Computed values

Al3 Co1 Cu6 in P3m1
functional: HSEsol
density of states within about 0.4 eV of the Fermi level: 0.241 states/eV per atom
spin polarisation near the Fermi level: -8.50 %
largest spin moment on one atom: 1.720 μB

Ba2 Bi1 Mg1 O6 in Fm3̄m, neutral interstitial hydrogen atom (Hᵢ), supercell of 30 atoms
functional: DFT (PBEsol)
density of states within about 0.4 eV of the Fermi level: 0.625 states/eV per atom

Cu1 Se1 Y2 in P2₁/m
functional: DFT (PBEsol)
density of states within about 0.4 eV of the Fermi level: 0.648 states/eV per atom

Pd1 Pt3 W2 in Pmm2, neutral interstitial oxygen atom (Oᵢ), supercell of 36 atoms
functional: HISS
density of states within about 0.4 eV of the Fermi level: 0.385 states/eV per atom